Calculated properties

clean anatase-TiO2(101) slab, surface Ti atom (bonded to 5 O, and to O of the adsorbate; 0.7 Å below the adsorbate-free surface's top heavy atom) beside intact adsorbed hexafluoroacetylacetone (enol), 0.86 nm⁻² coverage; PBEsol ΔSCF on r2SCAN+rVV10 geometries (remark: its lab check passed, but had no case like this; its calibration, in a metal, may not carry over; at best metastable, as a reacted form is lower; less sure, as electrons probably drifted into a level that the hole pulls down; less sure for a transition metal in a compound); core-level Ti 2p3/2 binding energy (from the vacuum level of the adsorbate-free surface, calibrated to one measured line): 462.94 eV
clean C54-TiSi2(001), surface Ti atom (bonded to 5 Si, and to Br of the adsorbate; 0.1 Å above the adsorbate-free surface's top heavy atom) beside adsorbed atomic Br, 0.64 nm⁻² coverage; PBEsol ΔSCF on r2SCAN+rVV10 geometries (remark: its lab check passed, but had no case like this; the thin slab distorts; the surface is metastable, as it has a lower form; includes a rearrangement of the slab; its calibration, in a metal, may not carry over; a bond of the surface opens); core-level Ti 2p3/2 binding energy (from the Fermi level, calibrated to one measured line): 454.12 eV
bare TiN(100), surface Ti atom (bonded to 5 N and H, and to C of the adsorbate; 0.1 Å below the adsorbate-free surface's top heavy atom) beside the adsorbed product of the step AlMe2* → AlMe* + Me* (earlier: AlMe3 monomer dissociates at its bond to Me), coverage 0.86 per nm²; PBEsol ΔSCF on r2SCAN+rVV10 geometries (remark: its lab check passed, but had no case like this; the program warned about the relaxation's electronic state; its calibration, in a metal, may not carry over; the product may have lower forms); core-level Ti 2p3/2 binding energy (from the Fermi level, calibrated to one measured line): 454.92 eV